{"formula": "ZnNiF6", "sg": "R-3", "xc": "r2SCAN's harmonic phonons", "fixed-lattice zero-point renormalisation (ZPR) of the bandgap using r2SCAN phonons [meV]": -448, "electron–phonon band gap shift at 300 K from r2SCAN phonons, excluding thermal expansion [meV]": -592}